Computed values

[DFT-PBEsol] rhombohedral ZrW₃TiC₅ [R3m], at 12 GPa: DOS within ~0.2 eV of E_F = 0.422 states/eV per atom
[DFT-PBEsol] NaMoN3 [Pm-3m] (remark: doubtful): DOS within ~0.2 eV of E_F = 0.611 states/eV per atom